First-principles data

At the PET-OMat-S (machine-learned potential) level, Rb8SeSTe2 [P2/m] shows a formation energy of -1.01 eV/atom. At the WC level, ordered Ba₀.₅Sr₀.₅Pb₂ [P2/m] (remark: doubtful: it includes the strain energy of another functional's geometry) shows a formation energy of -0.46 eV/atom. At the GGA-PBEsol level, SrPtSb₂O₆ [R3] shows a formation energy of -1.35 eV/atom. According to rSCAN, Cs₂WBr₄I₂ [I4/mmm] (remark: doubtful: it includes the strain energy of another functional's geometry) has a formation energy of -1.19 eV/atom. At the HSE level, CdNbO₃ [R-3] (remark: doubtful: it includes the strain energy of another functional's geometry) shows a formation energy of -2.06 eV/atom. According to SevenNet-l3i5 (machine-learned potential), TaTi3V6W2 [R-3m] (R-3m order with 12% unlike pairs) has a formation energy of -0.04 eV/atom. At the N12 level, Ti₃Co₃Al₂ [R32] shows a formation energy of -0.41 eV/atom. At the r²SCAN level, Pd3Ni3Ag2AuSn6 [R3] shows a formation energy of -0.24 eV/atom.